Within r²SCAN, tetragonal KPt2Ge (I4/mcm) is found to have a ΔHf of -0.28 eV per atom.

Within HSEsol, rhombohedral NiRhCu2ZnAl3 (R3m) is found to have a ΔHf of -0.61 eV per atom.

monoclinic GeAs (C2/c) was studied in r²SCAN, where its ΔHf equals -0.03 eV per atom.

hexagonal ThTeSe (P-62m) was studied in r²SCAN+rVV10, where its ΔHf equals -1.79 eV per atom.